First-principles data

Q: What does PET-OMAD-S (machine-learned potential) give for monoclinic Sc3RuPt2 intermetallic (#12)?
A: The volume is 16.7 Å³ per atom.

Q: What does PBEsol+SOC give for cubic cesium vanadium fluoride (CsVF3) (#221)?
A: The largest spin moment on one atom is 2.631 μB and the largest orbital moment on one atom, in size is 0.044 μB.

Task: estimate the DFT-LDA result for orthorhombic Ti3MoSi2Ge2 (#25).
Answer: formation energy -0.45 eV per atom

Task: estimate the rVV10 result for tetragonal ordered In0.6Al0.4P (#119) ((001)-plane biaxial strain: +1%).
Answer: volume 24.5 Å³ per atom

Q: What does HSE06 hybrid DFT give for tetragonal ordered BaHf0.5Zr0.5O3 (#123) ((001)-plane biaxial strain: -1.6%)?
A: The calculated smallest direct gap is 4.906 eV.

Task: estimate the DFT (PBEsol) result for triclinic ordered PdSi0.5Ge0.5S4 (#2) (remark: doubtful).
Answer: mean electron effective mass 0.45 electron masses

Q: What does DFT-LDA give for rhombohedral ordered Cd0.25Hg0.75S0.5Te0.5 (#160)?
A: The calculated band gap is 0.00 eV.

Q: What does PET-OMat-S (machine-learned potential) give for tetragonal AgCuIn4 intermetallic (#123)?
A: The volume is 23.4 Å³ per atom.

Experiment gives YVO4 (I41/amd) an optical gap of 4.0 eV (approximate absorption edge).
Q: What does r2SCAN meta-GGA give for tetragonal yttrium orthovanadate (#141)?
A: The calculated band gap is 3.30 eV.

Q: What does DFT (PBEsol) give for cubic NbMnRuIr intermetallic (#216)?
A: The density of states within about 0.2 eV of the Fermi level is 0.400 states/eV per atom, the mean Fermi velocity is 4.171 10⁵ m/s, the spin polarisation near the Fermi level is 30.48 %, the shear modulus (Hill average) is 95.14 GPa, the Young's modulus (Hill average) is 252.8 GPa and the elastic constant C11 is 323.4 GPa.

Q: What does HSE06 hybrid DFT give for rhombohedral cesium zinc antimonide (Cs4ZnSb2) (#166)?
A: The density is 3.685 g/cm³, the mean distance to the nearest neighbour is 3.304 Å, the lattice constant a is 6.563 Å and the mean distance from the Cs site to its first shell of neighbours is 3.981 Å.

Task: estimate the SG4 result for BaLa2ZnTe5 (I4/mcm).
Answer: formation energy -1.33 eV per atom

Q: What does SOGGA11 give for orthorhombic NbPt2 intermetallic (#71) ((001)-plane biaxial strain: +0.8%)?
A: The lowest optical phonon at the zone centre (negative if imaginary) is 98.44 cm⁻¹.

Q: What does DFT (PBEsol) give for monoclinic Cu2CdSnS2Se2 (#5) ((001)-plane biaxial strain: -0.75%) (remark: without LO-TO splitting)?
A: The highest zone-center phonon frequency is 324 cm⁻¹.

When AgAlS2 (I-42d) is measured, the band gap is 3.13 eV (chalcopyrite).
Task: estimate the HSE06 hybrid DFT result for chalcopyrite silver aluminum sulfide.
Answer: calculated band gap 3.19 eV

Task: estimate the r2SCAN+D3(BJ) result for tetragonal rubidium vanadium fluoride (Rb2VF4) (#139) ((001)-plane biaxial strain: -0.5%).
Answer: largest spin moment on one atom 2.394 μB, energy relative to the unstrained cell 0.349 meV/atom and mean in-plane stress, positive in tension -0.671 GPa

Q: What does PET-OMat-S (machine-learned potential) give for orthorhombic magnesium cyanamide (#62) (pressure: 6 GPa)?
A: The volume is 10.2 Å³ per atom.

Task: estimate the r2SCAN+SOC result for B2 RhGa (Pm-3m).
Answer: density of states within about 0.2 eV of the Fermi level 0.391 states/eV per atom, mean Fermi velocity 4.930 10⁵ m/s, Drude plasma energy (mean over directions) 5.254 eV and resistivity times mean free path, ρλ (mean over directions) 14.38 10⁻¹⁶ Ω m²

Q: What does HSE06 hybrid DFT give for tetragonal SrMnSn intermetallic (#129) (remark: not the ground state)?
A: The calculated band gap is 0.00 eV.

Q: What does DFT (PBEsol) give for InAlB2P4 (Pmm2)?
A: The calculated band gap is 0.30 eV.

Q: What does DFT-LDA give for tetragonal ZrTiAu intermetallic (#107)?
A: The bulk modulus is 154 GPa.

Task: estimate the rVV10 result for rhombohedral copper zirconium chloride (Cu2ZrCl6) (#146).
Answer: elastic constant C13 9.49 GPa, elastic constant C33 32.25 GPa, elastic constant C44 5.39 GPa and Poisson's ratio (Hill average) 0.316

Task: estimate the BEEF-vdW result for monoclinic ordered Sc0.5In0.25Al0.25N (#12).
Answer: calculated smallest direct gap 1.901 eV

Q: What does HSE06 hybrid DFT give for orthorhombic Hf2ZrRu3Fe3Si3 (#44)?
A: The volume is 13.7 Å³ per atom.